{"compound": "Ni4Co2AuIn3", "space_group": "Pm", "system": "+1.5% biaxial strain in the (001) plane", "method": "PBEsol", "unit-cell parameter a [Å]": 5.207, "unit-cell parameter b [Å]": 4.080, "cell parameter along the c axis [Å]": 7.170, "density ρ [g/cm^3]": 9.764, "average distance from each atom to its closest neighbor [Å]": 2.455, "shortest Co–neighbor distance in the first coordination shell [Å]": 2.327}
{"compound": "NbMnRuGa", "space_group": "F-43m", "method": "PBEsol", "remark": "without LO-TO splitting", "highest Γ-point phonon frequency [cm-1]": 235}
{"compound": "3R-Ta2CS2", "space_group": "R-3m", "system": "+3% biaxial strain in the (0001) plane", "method": "r2SCAN+D3(BJ)", "unit-cell parameter a [Å]": 3.372, "cell parameter along the c axis [Å]": 25.06, "density ρ [g/cm^3]": 8.845, "average distance from each atom to its closest neighbor [Å]": 2.357, "shortest C–neighbor distance in the first coordination shell [Å]": 2.265, "longest C–neighbour distance in the first coordination sphere [Å]": 2.265, "measured": "unstrained Ta2CS2 (tetradymite type, R-3m): a = 3.276, c = 25.62 Å (high-temperature phase)"}
{"compound": "TiBi2CaO6", "space_group": "R3", "system": "at 4 GPa", "method": "r2SCAN", "m_e* [m₀]": 1.43}
{"compound": "LaCe2In2", "space_group": "Imm2", "system": "+1.6% uniaxial strain along [100], other dimensions held", "method": "PBEsol", "density of states within about 0.2 eV of the Fermi energy [states/eV per atom]": 2.524, "electron spin polarization in an energy window around E_F [%]": 62.05, "maximum local spin moment [μ_B]": 0.701, "elastic strain energy [meV/atom]": 1.286, "applied uniaxial stress (σ > 0 for tension) [GPa]": 0.997}
{"compound": "ZnLuF5", "space_group": "C2/c", "method": "r2SCAN", "density ρ [g/cm^3]": 5.622, "average distance from each atom to its closest neighbor [Å]": 2.031, "unit-cell parameter a [Å]": 8.870, "unit-cell parameter b [Å]": 6.621, "cell parameter along the c axis [Å]": 7.393, "angle between the a and c axes of the conventional cell [degrees]": 114.1}
{"compound": "Al6Nb", "space_group": "C2/m", "method": "r2SCAN", "remark": "without LO-TO splitting", "highest Γ-point phonon frequency [cm-1]": 345}
{"compound": "In3Au4Sb", "space_group": "Fmmm", "method": "PBEsol", "average volume per atom [Å³/atom]": 22.3}
{"compound": "RhLiCs2F6", "space_group": "P-3m1", "system": "+2% uniaxial strain along [11-20]", "method": "DD-r2SCANH", "calculated VBM–CBM gap [eV]": 7.84}
{"compound": "GaB2As2Sb", "space_group": "Imm2", "system": "-0.5% biaxial strain in the (100) plane", "method": "PBEsol", "density of states within about 0.2 eV of the Fermi energy [states/eV per atom]": 0.177, "elastic strain energy [meV/atom]": 0.684, "average in-plane stress (σ_xx + σ_yy)/2 (tensile > 0) [GPa]": -1.123}
{"compound": "NiCo3Ir", "space_group": "Imm2", "system": "+2% biaxial strain in the (010) plane, other dimensions held", "method": "PBEsol", "magnetic moment per atom [μB per atom]": 0.00}
{"compound": "Fe7SnAl4", "space_group": "P-3m1", "method": "MACE-MPA-0 (machine-learned potential)", "remark": "without LO-TO splitting", "highest Γ-point phonon frequency [cm-1]": 314}
{"compound": "Sn4Cu2Pd", "space_group": "R-3m", "method": "r2SCAN", "average volume per atom [Å³/atom]": 20.4}
{"compound": "Ni4Zr3Si3Ge", "space_group": "Imm2", "system": "-3% biaxial strain in the (001) plane, other dimensions held", "method": "r2SCAN", "average distance from each atom to its closest neighbor [Å]": 2.399, "shortest Ge–neighbor distance in the first coordination shell [Å]": 2.341, "longest Ge–neighbour distance in the first coordination sphere [Å]": 2.757}
{"compound": "NbSc2Mg2", "space_group": "I4/mmm", "method": "OFR2", "density of states within about 0.2 eV of the Fermi energy [states/eV per atom]": 0.947}
{"compound": "Ga3In3NP4As", "space_group": "P1", "system": "-1.5% biaxial strain in the (010) plane", "method": "HSE06", "average volume per atom [Å³/atom]": 21.0}
{"compound": "NpAsTe", "space_group": "P4/nmm", "system": "+3% uniaxial strain along [001]", "method": "PBEsol", "unit-cell parameter a [Å]": 4.019, "cell parameter along the c axis [Å]": 8.955, "density ρ [g/cm^3]": 10.09, "average distance from each atom to its closest neighbor [Å]": 2.963, "shortest As–neighbor distance in the first coordination shell [Å]": 2.842, "longest As–neighbour distance in the first coordination sphere [Å]": 2.992, "measured": "unstrained NpAsTe (ZrSiS type, P4/nmm): a = 4.23, c = 8.982 Å"}
{"compound": "Y5O", "space_group": "R-3m", "method": "PBEsol", "heat of formation [eV atom⁻¹]": -0.95}
{"compound": "ThSi2-type YSi2", "method": "HSE06", "heat of formation [eV atom⁻¹]": -0.57}
{"compound": "MoOs3", "space_group": "Pmmn", "system": "+1.5% biaxial strain in the (100) plane", "method": "rev-vdW-DF2", "average volume per atom [Å³/atom]": 14.8}
{"compound": "ZrHf4S9Te", "space_group": "P3m1", "method": "r2SCAN+D3(BJ)", "unit-cell parameter a [Å]": 3.657, "cell parameter along the c axis [Å]": 29.84, "density ρ [g/cm^3]": 5.869, "average distance from each atom to its closest neighbor [Å]": 2.562, "shortest S–neighbor distance in the first coordination shell [Å]": 2.501, "longest S–neighbour distance in the first coordination sphere [Å]": 2.564}
{"compound": "HoAs2O4I", "space_group": "P4/mmm", "method": "PBEsol", "average volume per atom [Å³/atom]": 15.0}
{"compound": "KAsF4", "space_group": "Pmn21", "method": "r2SCAN", "m_e* [m₀]": 1.62}
{"compound": "Ba2LuRuO6", "space_group": "P4/mmm", "method": "vdW-DF2", "remark": "doubtful", "electron spin polarization in an energy window around E_F [%]": 48.86}
{"compound": "Mg2Pd6B", "space_group": "Fm-3m", "method": "r2SCAN", "bulk modulus B_0 [GPa]": 151}
{"compound": "Sb3Se4", "space_group": "P63/m", "method": "r2SCAN+SOC", "density of states within about 0.4 eV of the Fermi energy [states/eV per atom]": 0.422}
{"compound": "Ir5Fe2Si", "space_group": "Pbam", "method": "r2SCAN", "remark": "not the ground state", "magnetic moment per atom [μB per atom]": 1.13}
{"compound": "AcLi3As2", "space_group": "P-3m1", "method": "PBEsol", "heat of formation [eV atom⁻¹]": -1.00}
{"compound": "La4Tl2O", "space_group": "I4/mmm", "method": "PBEsol", "density of states within about 0.2 eV of the Fermi energy [states/eV per atom]": 0.829, "arithmetic mean of the Voigt and Reuss shear moduli [GPa]": 20.22, "VRH Young's modulus [GPa]": 54.42, "C11 [GPa]": 111.6, "C12 [GPa]": 39.96, "C13 [GPa]": 42.67}
{"compound": "WC-type NbN", "system": "+1.5% shear strain between [11-20] and [1-100]", "method": "PBEsol", "density of states within about 0.2 eV of the Fermi energy [states/eV per atom]": 0.123, "elastic strain energy [meV/atom]": 1.446, "shearing stress [GPa]": 2.942}
{"compound": "SnPbLi2S2Se2", "space_group": "P-42m", "system": "P2 order with 67% unlike pairs", "method": "r2SCAN", "m_e* [m₀]": 0.48}
{"compound": "PdCo2Se4", "space_group": "P1", "system": "P1 order", "method": "SOGGA", "remark": "doubtful: it includes the strain energy of another functional's geometry", "heat of formation [eV atom⁻¹]": -0.30}